Relaxed structures from a DFT study of these cases:
- a Si vacancy with added 2 H near the interface of SiO2 on Si(001) (model 2)
- a Si vacancy near the interface of SiO2 on Si(001) (model 2)

They can include metastable forms and reference structures, such as a clean host or a free molecule. Learned potentials proposed many of the starting structures, and made any amorphous part.

A periodic cell (H8O84Si166, charge -1, net moment 1 μB), relaxed in r2SCAN:
258
Lattice="12.1738 0 0 0 12.1738 0 0.0833 -0.0539 29.9199" pbc="T T T"
H 12.081 8.145 0.047
Si 9.038 6.913 0.205
Si 4.097 5.22 0.65
Si 7.021 10.72 0.553
O 7.828 7.906 0.657
Si 0.91 0.394 0.84
O 8.564 5.533 0.906
O 3.848 6.769 1.046
H 3.497 1.208 1.09
Si 10.047 2.989 1.099
Si 11.132 7.724 1.094
O 2.02 11.399 1.135
Si 4.884 1.728 1.211
Si 0.01 4.072 1.221
Si 10.891 11.621 1.273
Si 7.298 8.809 1.949
O 2.963 9.074 1.867
Si 6.121 0.025 2.22
Si 8.71 4.565 2.231
Si 1.112 2.313 2.317
Si 4.717 3.731 2.358
Si 3.52 7.625 2.405
Si 9.894 1.13 2.489
Si 12.032 6.042 2.466
Si 10.966 9.626 2.469
Si 2.488 10.536 2.451
Si 6.714 4.24 3.535
Si 5.563 7.975 3.505
Si 7.902 0.635 3.645
Si 9.005 9.158 3.63
Si 4.323 11.471 3.62
Si 2.943 2.981 3.685
Si 1.778 6.654 3.703
Si 10.243 5.436 3.818
Si 0.612 10.198 3.831
Si 11.616 1.792 3.89
Si 6.096 6.095 4.889
Si 3.652 1.139 4.983
Si 7.271 2.448 5.001
Si 4.913 9.686 5.018
Si 8.465 10.965 5.028
Si 2.366 4.816 5.052
Si 9.616 7.32 5.053
Si 0.02 12.081 5.144
Si 10.93 3.637 5.169
Si 1.198 8.406 5.173
Si 4.262 5.455 6.314
Si 1.868 0.542 6.431
Si 5.452 1.794 6.376
Si 9.07 3.012 6.441
Si 7.823 6.67 6.404
Si 11.479 7.858 6.441
Si 3.078 9.071 6.413
Si 6.675 10.329 6.417
Si 10.304 11.517 6.426
Si 0.587 4.248 6.488
Si 4.842 3.636 7.731
Si 9.693 1.177 7.782
Si 1.217 2.38 7.781
Si 8.457 4.85 7.785
Si 12.119 6.064 7.827
Si 3.647 7.243 7.756
Si 7.243 8.492 7.777
Si 10.915 9.694 7.79
Si 2.459 10.897 7.79
Si 6.056 12.14 7.771
Si 7.869 0.572 9.139
Si 11.547 1.765 9.126
Si 3.033 3.014 9.134
Si 1.809 6.685 9.136
Si 9.077 9.084 9.125
Si 0.6 10.3 9.12
Si 6.635 4.234 9.153
Si 10.288 5.438 9.159
Si 5.426 7.882 9.154
Si 4.257 11.519 9.173
Si 3.643 1.183 10.511
Si 7.21 2.379 10.505
Si 10.914 3.589 10.482
Si 2.41 4.851 10.484
Si 6.038 6.075 10.521
Si 9.701 7.29 10.505
Si 1.206 8.505 10.524
Si 8.49 10.912 10.48
Si 12.167 12.109 10.498
Si 4.812 9.68 10.555
Si 9.066 2.951 11.808
Si 0.576 4.226 11.817
Si 6.664 10.348 11.842
Si 10.332 11.477 11.843
Si 1.83 0.527 11.859
Si 4.217 5.447 11.89
Si 7.876 6.711 11.86
Si 11.53 7.921 11.86
Si 5.399 1.828 11.951
Si 2.986 9.067 11.975
Si 1.253 2.396 13.127
Si 8.431 4.799 13.105
Si 9.663 1.105 13.164
Si 12.106 6.069 13.152
Si 7.331 8.59 13.22
Si 4.728 3.664 13.337
Si 3.571 7.19 13.334
Si 10.975 9.719 13.305
Si 2.411 10.916 13.341
Si 6.003 12.118 13.254
Si 11.555 1.774 14.352
Si 10.237 5.415 14.422
Si 5.508 7.931 14.526
Si 7.848 0.51 14.572
Si 6.68 4.268 14.57
Si 2.826 3.156 14.704
Si 1.652 6.568 14.674
Si 9.142 9.174 14.684
Si 4.252 11.492 14.725
Si 0.59 10.354 14.759
Si 11.125 3.628 15.668
Si 7.447 2.44 15.839
H 3.855 5.437 15.841
Si 9.49 7.139 15.837
Si 12.148 0.174 15.947
Si 3.671 1.295 15.874
Si 6.495 6.253 15.855
Si 1.132 8.421 16.052
Si 4.888 9.604 16.091
Si 8.529 11.011 16.13
Si 1.036 4.723 16.237
O 7.982 6.704 16.482
Si 4.411 6.228 16.984
Si 5.572 1.95 17.139
Si 9.456 2.676 17.1
Si 11.527 7.218 17.146
Si 10.134 0.342 17.2
Si 1.789 1.02 17.235
O 0.114 5.785 17.243
Si 3.234 8.314 17.27
Si 6.786 9.997 17.503
Si 1.416 3.25 18.028
O 5.289 3.336 17.982
O 5.894 0.882 18.323
H 2.049 0.102 18.368
O 9.13 3.463 18.541
Si 4.413 4.54 18.537
O 11.209 7.575 18.71
O 10.359 10.075 18.786
O 3.076 8.52 18.907
O 2.906 3.761 18.983
Si 6.033 11.6 18.995
O 0.426 3.397 19.336
Si 10.643 11.607 19.265
Si 7.231 8.506 19.391
O 6.342 7.118 19.495
Si 10.341 8.646 19.525
O 4.594 11.201 19.64
O 8.808 8.147 19.655
O 12.174 11.744 19.832
H 2.836 3.598 19.937
O 4.91 4.956 20.018
Si 8.973 3.201 20.126
O 7.074 11.698 20.241
O 8.067 1.899 20.384
Si 2.98 8.29 20.502
O 9.691 11.972 20.539
Si 5.451 6.365 20.633
H 6.769 9.269 20.573
O 2.467 0.014 20.78
O 10.429 2.882 20.75
Si 12.021 3.039 20.808
Si 8.235 0.388 20.939
O 8.303 4.438 20.941
O 1.489 7.802 20.909
O 11.129 8.904 20.912
O 4.138 7.251 20.998
Si 3.723 11.185 20.99
Si 0.881 0.126 21.075
O 0.547 1.683 21.319
O 3.192 9.69 21.267
Si 0.098 8.081 21.703
O 0.196 4.165 21.901
O 6.357 5.93 21.904
O 11.581 6.653 21.964
Si 7.399 4.729 22.268
O 4.619 11.607 22.258
H 8.1 0.335 22.398
O 0.605 11.472 22.415
O 6.647 3.352 22.696
Si 12.005 5.4 22.868
O 0.359 8.926 23.058
O 8.286 5.178 23.55
Si 0.104 10.451 23.542
O 5 1.545 23.67
O 1.15 5.805 23.686
Si 4.645 -0.021 23.772
O 10.71 10.773 23.785
Si 6.135 2.612 24.05
O 10.852 5.151 23.95
O 3.193 11.946 24.449
Si 9.45 4.737 24.596
O 9.541 3.128 24.746
O 5.747 11.406 24.667
O 7.322 1.825 24.83
O 8.221 10.593 24.764
O 5.601 6.335 24.918
O 6.313 8.865 24.93
O 0.961 10.665 24.904
O 5.48 3.732 24.997
O 3.229 5.21 24.97
Si 9.73 11.073 25.035
Si 1.644 5.393 25.158
O 9.648 0.508 25.268
Si 6.747 10.361 25.361
Si 8.815 1.883 25.467
Si 4.737 5.074 25.457
Si 2.413 11.039 25.528
O 0.97 3.96 25.56
Si 6.039 7.578 25.852
O 3.283 9.72 25.882
O 9.224 5.449 26.039
O 1.273 6.596 26.181
O 10.321 10.15 26.216
O 2.928 2.522 26.506
Si 1.376 2.913 26.741
O 7.376 7.216 26.685
O 0.469 1.545 26.803
O 4.838 7.887 26.887
O 2.209 11.798 26.939
O 8.736 2.211 27.04
O 6.699 10.485 26.99
O 4.734 5.118 27.071
H 3.606 2.568 27.189
Si 8.279 5.998 27.247
Si 3.726 8.985 27.269
O 12.026 8.485 27.482
Si 1.093 7.408 27.581
Si 11.141 9.86 27.569
Si 0.912 0.235 27.688
O 7.3 4.784 27.712
O 12.034 11.191 27.824
O 2.429 8.271 27.914
O 5.44 2.88 28.06
O 1.119 3.696 28.112
Si 5.767 4.476 28.125
O 5.529 0.264 28.242
O 4.429 10.028 28.3
Si 5.852 10.834 28.365
O 9.27 0.126 28.494
O 9.131 6.564 28.506
Si 8.864 1.694 28.554
O 0.915 6.261 28.724
O 10.017 9.775 28.754
Si 5.858 1.643 29.043
O 1.236 0.754 29.187
O 7.449 1.801 29.32
Si 1.297 4.765 29.295
O 9.877 2.622 29.399
O 5.475 5.106 29.574
Si 9.387 11.07 29.592
O 2.875 4.694 29.722

A periodic cell (H8O84Si166), relaxed in r2SCAN:
258
Lattice="12.1738 0 0 0 12.1738 0 0.0833 -0.0539 29.9199" pbc="T T T"
H 12.103 8.146 0.064
Si 9.045 6.913 0.204
Si 7.023 10.717 0.556
Si 4.108 5.218 0.654
O 7.832 7.898 0.667
Si 0.913 0.39 0.847
O 8.583 5.537 0.926
H 3.508 1.199 1.117
Si 10.054 2.982 1.111
O 3.862 6.767 1.055
Si 11.14 7.723 1.095
O 2.024 11.396 1.149
Si 4.894 1.726 1.22
Si 0.019 4.069 1.223
Si 10.892 11.619 1.283
Si 7.301 8.806 1.949
O 2.968 9.068 1.886
Si 6.129 0.023 2.224
Si 8.715 4.561 2.238
Si 1.114 2.311 2.325
Si 4.723 3.728 2.366
Si 3.526 7.616 2.411
Si 9.901 1.124 2.504
Si 12.034 6.038 2.469
Si 10.971 9.621 2.475
Si 2.494 10.531 2.458
Si 6.718 4.232 3.547
Si 5.568 7.965 3.514
Si 9.012 9.152 3.635
Si 4.333 11.462 3.625
Si 7.907 0.628 3.655
Si 2.946 2.977 3.69
Si 1.779 6.645 3.705
Si 10.252 5.427 3.829
Si 0.616 10.19 3.835
Si 11.624 1.785 3.9
Si 6.105 6.088 4.906
Si 3.657 1.129 4.989
Si 7.277 2.437 5.016
Si 4.918 9.677 5.026
Si 8.47 10.956 5.036
Si 2.369 4.808 5.058
Si 9.613 7.312 5.059
Si 0.028 12.071 5.145
Si 10.94 3.627 5.178
Si 1.203 8.396 5.173
Si 4.265 5.442 6.32
Si 1.875 0.528 6.435
Si 5.457 1.779 6.384
Si 9.078 3.004 6.45
Si 7.827 6.665 6.42
Si 11.481 7.847 6.438
Si 3.082 9.056 6.413
Si 6.681 10.316 6.423
Si 10.315 11.503 6.423
Si 0.594 4.238 6.496
Si 4.85 3.622 7.735
Si 9.71 1.16 7.78
Si 1.225 2.366 7.785
Si 8.461 4.841 7.794
Si 12.118 6.054 7.831
Si 3.651 7.233 7.758
Si 7.247 8.487 7.792
Si 10.917 9.681 7.792
Si 2.464 10.879 7.79
Si 6.059 12.122 7.778
Si 7.89 0.546 9.129
Si 11.558 1.75 9.133
Si 3.04 2.997 9.137
Si 1.809 6.672 9.139
Si 9.087 9.073 9.136
Si 0.605 10.278 9.123
Si 6.64 4.224 9.158
Si 10.293 5.429 9.169
Si 5.424 7.876 9.156
Si 4.257 11.491 9.18
Si 3.651 1.159 10.51
Si 7.254 2.358 10.479
Si 10.921 3.575 10.486
Si 2.415 4.835 10.482
Si 6.036 6.074 10.52
Si 9.703 7.277 10.514
Si 1.207 8.486 10.533
Si 8.499 10.899 10.494
Si 12.169 12.084 10.495
Si 4.803 9.656 10.579
Si 9.08 2.941 11.82
Si 0.581 4.225 11.816
Si 6.666 10.324 11.847
Si 1.837 0.484 11.856
Si 5.46 1.766 11.898
Si 4.212 5.447 11.887
Si 7.868 6.707 11.859
Si 11.531 7.906 11.872
Si 10.343 11.468 11.86
Si 2.978 9.024 12.006
Si 1.221 2.361 13.094
Si 8.428 4.802 13.096
Si 9.686 1.103 13.185
Si 4.883 3.637 13.222
Si 12.094 6.051 13.171
Si 7.312 8.571 13.231
Si 10.969 9.704 13.323
Si 6.025 12.089 13.263
Si 3.545 7.143 13.39
Si 2.408 10.883 13.367
Si 11.568 1.779 14.404
Si 10.209 5.428 14.419
Si 3.067 2.855 14.455
Si 5.498 7.9 14.545
Si 7.866 0.493 14.585
Si 6.712 4.268 14.587
Si 9.12 9.176 14.693
Si 4.273 11.433 14.736
Si 1.592 6.505 14.75
Si 0.579 10.33 14.789
H 2.6 3.932 15.386
Si 11.045 3.648 15.684
Si 7.447 2.423 15.835
Si 9.453 7.148 15.846
Si 3.722 1.192 15.949
H 3.849 5.499 15.871
Si 6.458 6.239 15.897
Si 12.153 0.163 15.986
Si 1.106 8.392 16.113
Si 4.887 9.564 16.113
Si 8.524 11.001 16.162
Si 0.791 4.808 16.476
O 7.96 6.693 16.486
Si 9.422 2.668 17.129
Si 4.412 6.174 17.083
Si 10.132 0.341 17.235
Si 5.608 1.967 17.185
Si 11.419 7.305 17.231
Si 1.782 1.039 17.257
Si 3.241 8.276 17.308
O 12.129 5.855 17.456
Si 6.773 9.985 17.534
O 5.346 3.365 17.974
Si 1.526 3.264 18.143
O 5.972 0.892 18.342
H 2.083 0.095 18.359
O 9.097 3.458 18.555
Si 4.33 4.439 18.621
O 11.057 7.689 18.762
O 2.915 3.693 18.89
O 3.082 8.55 18.925
O 10.212 10.151 18.906
Si 6.062 11.611 19.025
O 0.371 3.352 19.306
Si 10.621 11.663 19.341
O 6.294 7.105 19.515
Si 7.138 8.514 19.463
Si 10.228 8.726 19.651
O 4.614 11.254 19.662
O 8.705 8.221 19.832
O 12.172 11.74 19.846
O 4.92 4.907 20.052
Si 8.957 3.225 20.155
O 7.143 11.683 20.238
O 8.029 1.937 20.424
Si 2.976 8.301 20.522
H 6.566 9.29 20.585
O 9.726 12.098 20.628
Si 5.409 6.325 20.651
O 2.458 -0.001 20.785
O 10.417 2.907 20.76
Si 12.02 3.042 20.807
O 1.458 7.879 20.9
Si 8.227 0.435 20.987
O 8.293 4.472 20.956
O 4.091 7.215 21.002
O 11.087 8.954 20.995
Si 3.734 11.203 21.009
Si 0.879 0.132 21.096
O 0.516 1.678 21.337
O 3.249 9.692 21.284
Si 0.084 8.113 21.734
O 0.187 4.18 21.887
O 6.334 5.942 21.93
O 11.587 6.673 21.966
Si 7.386 4.75 22.285
O 4.626 11.636 22.275
H 8.043 0.363 22.438
O 0.609 11.469 22.432
O 6.655 3.363 22.721
Si 12.006 5.408 22.859
O 0.365 8.931 23.102
O 8.279 5.2 23.565
Si 0.105 10.461 23.569
O 4.998 1.562 23.705
O 1.148 5.808 23.69
Si 4.644 -0.002 23.793
O 10.71 10.783 23.806
O 10.851 5.162 23.943
Si 6.136 2.627 24.071
O 3.192 11.953 24.466
Si 9.453 4.751 24.595
O 5.744 11.418 24.689
O 9.541 3.143 24.755
O 8.221 10.607 24.786
O 7.321 1.835 24.854
O 5.592 6.347 24.933
O 6.314 8.875 24.946
O 0.956 10.684 24.935
O 5.489 3.745 25.026
O 3.222 5.211 24.993
Si 9.731 11.087 25.052
Si 1.636 5.394 25.16
O 9.65 0.521 25.288
Si 6.745 10.371 25.374
Si 8.818 1.897 25.477
Si 4.732 5.083 25.471
Si 2.414 11.048 25.546
O 0.958 3.964 25.572
Si 6.04 7.587 25.864
O 3.281 9.726 25.9
O 9.235 5.459 26.045
O 1.263 6.595 26.189
O 10.321 10.165 26.238
O 2.923 2.515 26.497
Si 1.375 2.911 26.74
O 7.377 7.221 26.696
O 0.465 1.545 26.82
O 4.845 7.897 26.909
O 6.697 10.49 27.008
O 2.217 11.804 26.962
O 8.744 2.223 27.055
O 4.734 5.128 27.09
H 3.604 2.562 27.176
Si 8.284 6.002 27.245
Si 3.724 8.986 27.282
O 12.026 8.484 27.5
Si 1.093 7.406 27.585
Si 11.146 9.862 27.581
Si 0.914 0.236 27.7
O 7.308 4.788 27.723
O 2.43 8.266 27.927
O 12.04 11.191 27.855
O 5.448 2.883 28.069
O 1.137 3.688 28.122
Si 5.774 4.48 28.127
O 5.522 0.263 28.267
O 4.422 10.028 28.323
Si 5.842 10.833 28.372
O 9.277 0.129 28.508
O 9.135 6.562 28.513
Si 8.867 1.697 28.561
O 0.92 6.259 28.735
O 10.023 9.773 28.772
Si 5.864 1.647 29.047
O 1.237 0.759 29.203
O 7.454 1.793 29.335
Si 1.307 4.764 29.293
O 9.877 2.619 29.42
O 5.487 5.096 29.587
Si 9.391 11.069 29.595
O 2.878 4.689 29.747

A periodic cell (H8O84Si166, charge +1, net moment 1 μB), relaxed in r2SCAN:
258
Lattice="12.1738 0 0 0 12.1738 0 0.0833 -0.0539 29.9199" pbc="T T T"
H 12.133 8.153 0.077
Si 9.063 6.917 0.194
Si 7.024 10.719 0.55
Si 4.116 5.214 0.644
O 7.85 7.888 0.689
Si 0.912 0.381 0.856
O 8.616 5.527 0.901
H 3.507 1.205 1.118
Si 10.06 2.973 1.105
O 3.877 6.764 1.06
Si 11.156 7.72 1.091
Si 4.895 1.728 1.207
Si 0.026 4.057 1.212
O 2.024 11.389 1.158
Si 10.893 11.608 1.297
Si 7.307 8.81 1.946
O 2.969 9.06 1.9
Si 6.128 0.022 2.218
Si 8.725 4.562 2.224
Si 1.118 2.305 2.327
Si 4.727 3.725 2.361
Si 3.534 7.609 2.411
Si 9.898 1.117 2.508
Si 12.045 6.027 2.461
Si 10.973 9.607 2.483
Si 2.496 10.526 2.464
Si 6.724 4.233 3.537
Si 5.577 7.962 3.525
Si 9.011 9.149 3.648
Si 4.34 11.462 3.628
Si 7.904 0.625 3.656
Si 2.954 2.972 3.688
Si 1.782 6.633 3.709
Si 10.26 5.424 3.824
Si 0.614 10.187 3.846
Si 11.625 1.784 3.9
Si 6.113 6.083 4.907
Si 3.661 1.127 4.992
Si 7.282 2.439 5.012
Si 4.92 9.674 5.028
Si 8.469 10.956 5.041
Si 2.379 4.799 5.06
Si 9.616 7.304 5.058
Si 10.946 3.627 5.179
Si 1.208 8.385 5.174
Si 0.025 12.068 5.151
Si 4.27 5.44 6.325
Si 1.877 0.531 6.436
Si 5.462 1.782 6.383
Si 9.079 3.006 6.448
Si 7.829 6.664 6.428
Si 11.48 7.845 6.445
Si 3.082 9.057 6.421
Si 6.683 10.318 6.431
Si 10.315 11.505 6.431
Si 0.598 4.239 6.498
Si 4.857 3.62 7.739
Si 9.711 1.164 7.783
Si 1.23 2.368 7.787
Si 8.468 4.841 7.797
Si 12.127 6.053 7.834
Si 3.655 7.228 7.762
Si 7.247 8.485 7.796
Si 10.916 9.678 7.797
Si 2.461 10.878 7.793
Si 6.058 12.124 7.781
Si 7.892 0.552 9.132
Si 11.56 1.757 9.134
Si 3.043 3.002 9.14
Si 1.809 6.678 9.146
Si 9.085 9.077 9.144
Si 0.607 10.282 9.127
Si 6.641 4.229 9.161
Si 10.292 5.435 9.172
Si 5.423 7.88 9.163
Si 4.259 11.497 9.182
Si 3.652 1.162 10.511
Si 7.257 2.363 10.48
Si 10.928 3.582 10.487
Si 2.421 4.838 10.485
Si 6.04 6.075 10.525
Si 9.707 7.28 10.519
Si 1.207 8.489 10.539
Si 8.497 10.903 10.499
Si 12.168 12.089 10.494
Si 4.799 9.659 10.583
Si 9.08 2.952 11.821
Si 0.58 4.236 11.819
Si 1.837 0.491 11.856
Si 5.461 1.775 11.899
Si 4.211 5.457 11.891
Si 7.866 6.717 11.863
Si 11.53 7.915 11.876
Si 6.665 10.334 11.85
Si 10.346 11.476 11.861
Si 2.979 9.033 12.011
Si 1.225 2.368 13.091
Si 8.433 4.81 13.098
Si 9.689 1.113 13.183
Si 4.887 3.645 13.22
Si 12.099 6.062 13.175
Si 7.311 8.576 13.236
Si 10.97 9.712 13.325
Si 6.025 12.098 13.264
Si 3.546 7.151 13.395
Si 2.407 10.891 13.369
Si 11.571 1.791 14.404
Si 10.211 5.441 14.421
Si 3.068 2.865 14.454
Si 5.494 7.915 14.549
Si 7.868 0.505 14.585
Si 6.708 4.28 14.589
Si 9.122 9.191 14.696
Si 4.273 11.444 14.738
Si 1.595 6.516 14.755
Si 0.58 10.34 14.793
H 2.602 3.948 15.376
Si 11.047 3.659 15.683
Si 7.451 2.435 15.832
Si 9.453 7.161 15.848
Si 3.722 1.202 15.947
H 3.855 5.511 15.866
Si 6.457 6.251 15.899
Si 12.153 0.173 15.986
Si 1.107 8.404 16.116
Si 4.888 9.578 16.118
Si 8.523 11.013 16.166
Si 0.794 4.819 16.475
O 7.96 6.704 16.48
Si 9.422 2.68 17.132
Si 4.408 6.185 17.082
Si 10.136 0.352 17.239
Si 5.608 1.979 17.184
Si 11.421 7.317 17.236
Si 1.783 1.05 17.259
Si 3.242 8.288 17.313
O 12.129 5.866 17.45
Si 6.774 9.997 17.54
O 5.349 3.381 17.961
Si 1.53 3.275 18.142
O 5.972 0.904 18.337
H 2.084 0.103 18.358
O 9.101 3.474 18.552
Si 4.334 4.449 18.623
O 11.055 7.698 18.763
O 2.921 3.701 18.885
O 3.082 8.556 18.926
O 10.217 10.161 18.903
Si 6.06 11.625 19.029
O 0.369 3.365 19.293
Si 10.623 11.672 19.348
O 6.297 7.115 19.516
Si 7.14 8.523 19.472
Si 10.232 8.739 19.657
O 4.612 11.267 19.659
O 8.709 8.235 19.836
O 12.173 11.755 19.849
O 4.928 4.915 20.05
Si 8.961 3.238 20.154
O 7.141 11.697 20.239
O 8.034 1.947 20.412
Si 2.978 8.306 20.526
H 6.566 9.304 20.589
O 9.723 12.105 20.629
Si 5.415 6.332 20.656
O 2.457 0.003 20.787
O 10.422 2.914 20.752
Si 12.024 3.06 20.8
O 1.46 7.886 20.903
Si 8.227 0.45 20.987
O 8.299 4.482 20.957
O 4.094 7.219 21.001
O 11.095 8.97 20.995
Si 3.733 11.21 21.009
Si 0.879 0.15 21.1
O 0.528 1.7 21.328
O 3.254 9.697 21.283
Si 0.09 8.129 21.742
O 0.193 4.206 21.867
O 6.342 5.95 21.931
O 11.588 6.695 21.983
Si 7.39 4.753 22.288
O 4.625 11.64 22.275
H 8.042 0.384 22.438
O 0.598 11.5 22.443
O 6.655 3.365 22.709
Si 12.011 5.419 22.859
O 0.378 8.957 23.102
O 8.279 5.192 23.573
Si 0.1 10.482 23.573
O 4.998 1.569 23.706
O 1.155 5.807 23.692
Si 4.652 0.005 23.79
O 10.704 10.786 23.815
O 10.853 5.152 23.932
Si 6.143 2.633 24.064
O 3.203 11.967 24.48
Si 9.459 4.758 24.603
O 5.747 11.426 24.692
O 7.329 1.833 24.836
O 9.546 3.153 24.8
O 8.218 10.599 24.798
O 5.562 6.35 24.933
O 6.289 8.88 24.942
O 0.947 10.712 24.943
O 5.508 3.75 25.024
O 3.213 5.166 25.023
Si 9.725 11.087 25.062
Si 1.632 5.391 25.165
O 9.647 0.521 25.301
Si 6.738 10.368 25.375
Si 8.811 1.896 25.489
Si 4.731 5.07 25.487
Si 2.406 11.068 25.55
O 0.912 3.985 25.587
Si 6.02 7.588 25.859
O 3.252 9.748 25.936
O 9.251 5.496 26.039
O 1.278 6.604 26.186
O 10.319 10.166 26.249
O 2.86 2.505 26.426
H 3.195 1.646 26.693
Si 1.316 2.893 26.718
O 7.367 7.238 26.685
O 0.389 1.537 26.851
O 4.83 7.904 26.909
O 2.219 11.89 26.944
O 6.682 10.487 27.011
O 8.704 2.196 27.073
O 4.766 5.13 27.101
Si 8.295 6.036 27.236
Si 3.71 8.984 27.301
O 12.013 8.456 27.5
Si 1.091 7.393 27.587
Si 11.146 9.835 27.581
Si 0.882 0.233 27.711
O 7.343 4.821 27.74
O 2.418 8.263 27.949
O 12.073 11.142 27.861
O 5.57 2.881 28.065
O 1.142 3.665 28.115
Si 5.811 4.478 28.128
O 5.492 0.26 28.266
O 4.411 10.023 28.345
Si 5.827 10.834 28.37
O 9.339 0.109 28.502
O 9.148 6.609 28.501
Si 8.874 1.663 28.569
O 0.912 6.24 28.731
O 10.034 9.75 28.786
Si 5.886 1.637 29.041
O 1.219 0.748 29.212
Si 1.314 4.746 29.277
O 7.477 1.678 29.379
O 9.871 2.609 29.42
O 5.499 5.086 29.593
Si 9.406 11.053 29.594
O 2.876 4.692 29.753
